Simulation summary

vdW-DF-cx predicts that α-ZrNI (Pmmn, #59) has a D_calc of 5.36 g/cm³ and a decomposition energy (negative if stable) of 16 meV per atom. In the lab, it shows a density of 5.31 g/cm³ (FeOCl type, X-ray density, X-ray powder diffraction).

r2SCAN gives HgPd2F6 (R3) a D_calc of 6.22 g/cm³, a decomposition energy (negative if stable) of 71 meV per atom and an E_coh of 2.96 eV/atom.

r2SCAN gives AuGa2O4H (R-3m, #166) a D_calc of 8.13 g/cm³, a decomposition energy (negative if stable) of 21 meV per atom and an E_coh of 4.36 eV/atom.

r2SCAN+rVV10 predicts that LiMn2Zn2P3 (Cm, #8) has a D_calc of 4.18 g/cm³, a decomposition energy (negative if stable) of 38 meV per atom and an E_coh of 3.32 eV/atom.

r2SCAN gives ullmannite NiSbS a D_calc of 6.76 g/cm³, a decomposition energy (negative if stable) of -13 meV per atom, an E_coh of 3.73 eV/atom and a DOS at the Fermi level of 0.40 per eV per atom. Measurements on it find a density of 6.7 g/cm³ (ullmannite).

PBE+U predicts that NiMnVO5 (C2/c) has a D_calc of 4.09 g/cm³.

PBE gives CaTi2Ga4 (I4/mmm, #139) a D_calc of 5.43 g/cm³, a decomposition energy (negative if stable) of 55 meV per atom, an E_coh of 3.72 eV/atom and a DOS at the Fermi level of 0.86 per eV per atom.

r2SCAN+D4 predicts that hexagonal GaTe (P63/mmc) has a D_calc of 5.34 g/cm³ and a decomposition energy (negative if stable) of -85 meV per atom. As measured, GaTe (monoclinic, C2/m) has a density of 5.44 g/cm³.

r2SCAN+U gives Cs3CoO4 (C2/m, #12) a D_calc of 4.51 g/cm³.

PBE gives Li2AlCrS4 (R-3m) a D_calc of 2.89 g/cm³ and an E_coh of 4.00 eV/atom.

r2SCAN gives KMn4AsSe3 (Pmc21, #26) a D_calc of 4.08 g/cm³ and an E_coh of 3.53 eV/atom.

r2SCAN+rVV10 predicts that Ba2NBr (R-3m, #166) has a D_calc of 5.32 g/cm³, a decomposition energy (negative if stable) of -52 meV per atom and an E_coh of 4.18 eV/atom.